| Formula | Symmetry | System | Functional | Remark | Formation enthalpy [eV] |
|---|---|---|---|---|---|
| Pb$_{6}$SnSe$_{4}$Te$_{3}$ | Cm | Se$_\text{Pb}^{0}$ center (site 4 of 6), 42-atom cell, from the pure elements | r2SCAN+rVV10 | doubtful: it includes the strain energy of another functional's geometry | 2.5 |
| FrRb$_{2}$Au$_{3}$ | P4/mmm | Va$_\text{Fr}^{0}$ center, 24-atom cell, from the pure elements | PET-MAD-S 1.6 (machine-learned potential) | - | 1.7 |
| Mg$_{2}$HgZn$_{3}$Te$_{6}$ | P3m1 | Va$_\text{Te}^{0}$ center (site 3 of 6), 36-atom cell, from the pure elements | vdW-DF-cx | doubtful: it includes the strain energy of another functional's geometry | 2.2 |
| Ta$_{3}$Cu$_{2}$ | I4/mmm | Va$_\text{Cu}^{0}$ center, 25-atom cell, Cu-rich | LDA | doubtful: it includes the strain energy of another functional's geometry | 2.0 |
| TiRuAl$_{5}$ | P4/mmm | Ru$_\text{Al}^{0}$ center (11-fold site), 28-atom cell, from the pure elements | HSE06 | doubtful: it includes the strain energy of another functional's geometry | 0.6 |
| Co$_{6}$ZrSi$_{4}$ | P$\bar{6}$m2 | Va$_\text{Si}^{0}$ center (6-fold site), 33-atom cell, from the pure elements | BLYP | doubtful: it includes the strain energy of another functional's geometry | 2.2 |
| TaPtS2Se2 | P3m1 | neutral Pt-on-Ta antisite, 24-atom cell, from the pure elements | LDA | doubtful: it includes the strain energy of another functional's geometry | 2.1 |
| NbNi2Al | P63/mmc | neutral Al vacancy, 32-atom cell, from the pure elements | MACE-MPA-0 (machine-learned potential) | - | 3.0 |
| Hg$_{2}$Zn$_{2}$S$_{3}$Se | Pm | Va$_\text{S}^{0}$ center (site 2 of 3), 32-atom cell, from the pure elements | MACE-MPA-0+D3(BJ) (machine-learned potential) | - | 2.4 |
| LiBrF$_{4}$ | I$\bar{4}$ | Va$_\text{F}^{0}$ center, 48-atom cell, from the pure elements | PBEsol | - | 2.6 |
| V$_{3}$W$_{3}$N$_{4}$ | P4mm | Va$_\text{N}^{0}$ center (site 3 of 4), 40-atom cell, from the pure elements | MACE-MPA-0 (machine-learned potential) | - | 0.5 |
| Ti$_{5}$Pt$_{4}$Pd | P4/mmm | Pd$_\text{Pt}^{0}$ center (site 1 of 2), 40-atom cell, from the pure elements | r2SCAN+SOC | doubtful: it includes the strain energy of another functional's geometry | 0.8 |
| PdAuAg$_{6}$ | P$\bar{6}$m2 | Au$_\text{Ag}^{0}$ center (site 1 of 2), 24-atom cell, from the pure elements | PBEsol | - | -0.1 |
| TiTa$_{2}$NbMo$_{4}$ | R$\bar{3}$m | Va$_\text{Nb}^{0}$ center, 32-atom cell, from the pure elements | rev-vdW-DF2 | doubtful: it includes the strain energy of another functional's geometry | 4.3 |
| Mg$_{2}$HfO$_{4}$ | Fd$\bar{3}$m | Va$_\text{Mg}^{0}$ center, 28-atom cell, from the pure elements | r2SCAN | - | 9.9 |
| Mg2Cd3HgTe6 | P3m1 | neutral Mg vacancy (site 2 of 2), 36-atom cell, from the pure elements | WC | doubtful: it includes the strain energy of another functional's geometry | 3.9 |
| V3W | Fm-3m | neutral H interstitial, 32-atom cell, W-rich | PBEsol | - | -0.3 |
| Sc4GeAsTe2 | P2/m | neutral Sc vacancy (next to 2 As, 1 Ge and 3 Te), 32-atom cell, from the pure elements | SOGGA11 | doubtful: it includes the strain energy of another functional's geometry | 3.6 |
| ZrPd$_{3}$ | I4/mmm | Pd$_\text{Zr}^{0}$ center, 32-atom cell, Zr-rich | LDA | doubtful: it includes the strain energy of another functional's geometry | 4.1 |
| CaAuAgIn | F$\bar{4}$3m | Va$_\text{In}^{0}$ center, 32-atom cell, from the pure elements | HSE06 | doubtful: it includes the strain energy of another functional's geometry | 1.6 |
| Mg$_{3}$WPt$_{12}$ | P4/mmm | Va$_\text{Pt}^{0}$ center (site 5 of 5), 32-atom cell, from the pure elements | r2SCAN+SOC | - | 1.6 |
| TiIr$_{4}$Zn$_{2}$Ga | P4/mmm | Va$_\text{Ti}^{0}$ center, 32-atom cell, from the pure elements | MACE-MPA-0 (machine-learned potential) | - | 4.5 |
| MoRh$_{7}$ | Fm$\bar{3}$m | Mo$_\text{Rh}^{0}$ center (next to 2 Mo and 10 Rh), 32-atom cell, Rh-rich | N12 | doubtful: it includes the strain energy of another functional's geometry | 0.4 |
| ordered Ta$_{1.5}$Nb$_{1.5}$Pt | R32 | Pt$_\text{Nb}^{0}$ center, 32-atom cell, from the pure elements | PET-OMat-S (machine-learned potential) | - | -0.3 |
| Cs$_{2}$Pd$_{2}$CoS$_{4}$ | Fmmm | O$_\text{i}^{0}$ center, 36-atom cell, from the pure elements | HSE06 | doubtful: it includes the strain energy of another functional's geometry | -1.0 |
| MgCd$_{2}$Zn$_{4}$S$_{7}$ | Cm | Va$_\text{Cd}^{0}$ center (site 1 of 2), 28-atom cell, from the pure elements | MACE-MPA-0 (machine-learned potential) | - | 3.4 |
| Ni$_{6}$InSn | P$\bar{6}$m2 | B$_\text{i}^{0}$ center, 24-atom cell, from the pure elements | vdW-DF2 | doubtful: it includes the strain energy of another functional's geometry | 0.6 |
| Y$_{4}$CNO$_{2}$ | I4/mmm | N$_\text{i}^{0}$ center, 32-atom cell, from the pure elements | r2SCAN | - | -0.1 |
| Sr$_{2}$AuZn$_{3}$ | Fmmm | Va$_\text{Zn}^{0}$ center (site 1 of 2), 36-atom cell, from the pure elements | r2SCAN | - | 0.7 |
| Ca$_{8}$As$_{5}$S | I$\bar{4}$ | Va$_\text{Ca}^{0}$ center (site 1 of 2), 28-atom cell, from the pure elements | PET-MAD-S 1.6 (machine-learned potential) | - | 3.4 |
| ordered Sr$_{0.2}$Ca$_{0.8}$S | C2/m | Va$_\text{Ca}^{0}$ center (site 2 of 2), 30-atom cell, from the pure elements | PBEsol | doubtful | 7.5 |
| PdAu$_{12}$Ag$_{3}$ | P4/mmm | Va$_\text{Au}^{0}$ center (site 5 of 5), 32-atom cell, from the pure elements | PBEsol | - | 0.7 |